Calculated properties

a missing O atom near the interface of noncrystalline SiO₂ with the β-Ga₂O₃(-201) surface (2-coordinated site (all Si) in amorphous SiO₂, 1.3 Å away from interface 2) was studied in TASK (remark: one site in one model; shallow levels aren't counted), where its stable charge with the Fermi level at the VBM of β-Ga2O3 equals 2 e and its stable charge with the Fermi level at the CBM of β-Ga2O3 equals 0.00 e.